First-principles data

Cs2BaCd2O4 (space group C2/m) was studied in rVV10 (remark: doubtful: it includes the strain energy of another functional's geometry), where its formation energy equals -1.62 eV/atom. Within r2SCAN+SOC, Au$_4$Ag$_3$ (space group Immm) (remark: doubtful: it includes the strain energy of another functional's geometry) is found to have a formation energy of -0.07 eV/atom. B$_5$N$_4$P (space group I$\bar{4}$) was studied in mBEEF (remark: doubtful: it includes the strain energy of another functional's geometry), where its formation energy equals -0.77 eV/atom. Zn2In2S5 (space group R3m) was studied in HSE06+D3(BJ) (remark: doubtful: it includes the strain energy of another functional's geometry), where its formation energy equals -0.84 eV/atom. Within OFR2, LaY$_2$In$_3$ (space group P4/mmm) (remark: doubtful: it includes the strain energy of another functional's geometry) is found to have a formation energy of -0.58 eV/atom. SrMg$_2$PtIn (space group I4mm) was studied in r2SCAN+SOC (remark: doubtful: it includes the strain energy of another functional's geometry), where its formation energy equals -0.58 eV/atom. CaGa2AsPO7 (space group R3) was studied in MACE-MPA-0 (machine-learned potential), where its formation energy equals -2.06 eV/atom. Cu$_2$SiTe$_4$ (space group I$\bar{4}$2m) was studied in r2SCAN, where its formation energy equals -0.07 eV/atom. Within SOGGA, W3SiO8 (space group Immm) is found to have a formation energy of -2.05 eV/atom. W$_4$Sn$_2$TeS$_7$Se$_4$ (space group P1) was studied in r2SCAN+rVV10 (remark: doubtful: it includes the strain energy of another functional's geometry), where its formation energy equals -0.45 eV/atom. VNiGe (space group P21/m) was studied in N12 (remark: doubtful: it includes the strain energy of another functional's geometry), where its formation energy equals -0.47 eV/atom. Within MACE-MPA-0 (machine-learned potential), Ba2La2SiGe3 (space group Cm) is found to have a formation energy of -0.68 eV/atom. Within PET-OMat-S (machine-learned potential), Pd6AuIn8 (space group R-3) is found to have a formation energy of -0.44 eV/atom. Within PET-OMAD-S (machine-learned potential), Cd5HgS3TeSe2 (space group Cm) is found to have a formation energy of -0.48 eV/atom. Hf$_5$MnRh$_4$ (space group P4/mmm) was studied in MACE-MPA-0 (machine-learned potential), where its formation energy equals -0.77 eV/atom. SnTaO$_3$ (space group C2) was studied in PBEsol, where its formation energy equals -2.23 eV/atom.